Calculated properties

r2SCAN+U gives BiMg2FeO6 [R3, No. 146] (T/K = 300) a wavenumber below which modes carry 50% of the heat in a polycrystal with 100 nm grains of 81 cm-1 and a wavenumber below which modes carry 90% of the heat in a polycrystal with 100 nm grains of 201 cm-1. DFT (r2SCAN) predicts that PdPt2Zn3 [P4/mmm, No. 123] has a resistivity temperature coefficient α at 300 K of 0.35 % per K, an electrical resistivity at 77 K of 0.66 micro-ohm cm, a 8 nm wire resistivity at 300 K along the best of three axes of 14 micro-ohm cm, a current-weighted average electron MFP ⟨ℓ⟩ at 300 K of 35 nm, a transport relaxation time τtr (Drude model, 300 K) of 26 fs and a carrier thermal conductivity at 300 K according to the Wiedemann–Franz law of 210 W/(m K).